Simulation summary

Compound & Case & Theory & Remark & Result \\
\hline
a-W$_{55}$B$_{40}$Ta$_5$ & - & r2SCAN & a learned potential made the glass; this method failed its lab check & total thermal conductivity (T = 100 K) 1.85 W m⁻¹ K⁻¹; total thermal conductivity (T = 150 K) 2.62 W m⁻¹ K⁻¹; total thermal conductivity (T = 200 K) 3.35 W m⁻¹ K⁻¹; total thermal conductivity (T = 250 K) 4.07 W m⁻¹ K⁻¹; total thermal conductivity (T = 400 K) 6.23 W m⁻¹ K⁻¹; total thermal conductivity (T = 500 K) 7.69 W m⁻¹ K⁻¹ \\
O-In-Ga-Zn glass (14.3 at.% In, 14.3 at.% Ga and 14.3 at.% Zn, balance O) & $\mathrm{Fe_{In}}$ center, mean over sites & HSE06 & this method failed its lab check; a learned potential made the glass; often metastable & acceptor level (0/1−) above E$_v$ 3.03 eV; acceptor level (0/1−) below E$_c$ -0.34 eV \\
a-Co$_{61}$P$_{21}$Ta$_{18}$ & - & r2SCAN & a learned potential made the glass & harmonic specific heat at 500 K 0.320 J g⁻¹ K⁻¹; harmonic specific heat at 600 K 0.323 J g⁻¹ K⁻¹ \\
amorphous Hf78Y22 oxynitride with 33% N & - & r2SCAN+rVV10 & a learned potential made the glass; this method failed its lab check; its conductivities tend to be low & thermal conductivity (Allen-Feldman, 600 K) 0.938 W m⁻¹ K⁻¹ \\